Calculated properties

At the PBEsol level, orthorhombic TiVSi2 in Cmmm (remark: without LO-TO splitting) shows a highest phonon wavenumber at q = 0 (without LO–TO splitting) of 396 1/cm. According to EAM (force field), CoAg2Cu in Ama2 (remark: without LO-TO splitting) has a highest phonon wavenumber at q = 0 (without LO–TO splitting) of 215 1/cm. According to PET-OMAD-S+D3(BJ) (machine-learned potential), monoclinic BiSb5Se3Te6 in Cm (remark: without LO-TO splitting) has a highest phonon wavenumber at q = 0 (without LO–TO splitting) of 172 1/cm. At the PBE+D3 level, rhombohedral ordered Sn0.5Ge0.25Si0.25 in R3m (remark: without LO-TO splitting) shows a highest phonon wavenumber at q = 0 (without LO–TO splitting) of 325 1/cm. At the PBEsol level, trigonal ordered ZnSe0.5Te0.5 in P3m1 (remark: without LO-TO splitting) shows a highest phonon wavenumber at q = 0 (without LO–TO splitting) of 212 1/cm. At the MACE-MPA-0+D3(BJ) (machine-learned potential) level, Sr2ZrSnO6 in I4/m (remark: without LO-TO splitting) shows a highest phonon wavenumber at q = 0 (without LO–TO splitting) of 749 1/cm. According to PBE, orthorhombic RuSeTe in Pmn21 (remark: without LO-TO splitting) has a highest phonon wavenumber at q = 0 (without LO–TO splitting) of 246 1/cm. According to PBE+D3(BJ), InGaSe2 in R3m (remark: without LO-TO splitting) has a highest phonon wavenumber at q = 0 (without LO–TO splitting) of 263 1/cm. At the MACE-MPA-0 (machine-learned potential) level, orthorhombic MoCoSi in Pnma (remark: without LO-TO splitting) shows a highest phonon wavenumber at q = 0 (without LO–TO splitting) of 393 1/cm. According to PBE, monoclinic ordered Mg0.6Zn0.4O in C2/m (remark: without LO-TO splitting) has a highest phonon wavenumber at q = 0 (without LO–TO splitting) of 541 1/cm. At the PBEsol level, orthorhombic SnGe4Si in Imm2 (remark: without LO-TO splitting) shows a highest phonon wavenumber at q = 0 (without LO–TO splitting) of 365 1/cm. At the MACE-MPA-0 (machine-learned potential) level, orthorhombic ScTaGe4 in F222 (remark: without LO-TO splitting) shows a highest phonon wavenumber at q = 0 (without LO–TO splitting) of 283 1/cm. According to PET-MAD-S 1.6+D3(BJ) (machine-learned potential), SnPtS4 in C2/m (remark: without LO-TO splitting) has a highest phonon wavenumber at q = 0 (without LO–TO splitting) of 340 1/cm. At the PBE level, orthorhombic Ti2N2O in Cmc21 (remark: without LO-TO splitting) shows a highest phonon wavenumber at q = 0 (without LO–TO splitting) of 847 1/cm. According to Stillinger-Weber (force field), tetragonal ordered Cd0.6Hg0.4Se0.2Te0.8 in I-4m2 (remark: without LO-TO splitting) has a highest phonon wavenumber at q = 0 (without LO–TO splitting) of 237 1/cm. At the PBE level, rhombohedral AgCuAl2 in R3m (remark: without LO-TO splitting) shows a highest phonon wavenumber at q = 0 (without LO–TO splitting) of 324 1/cm.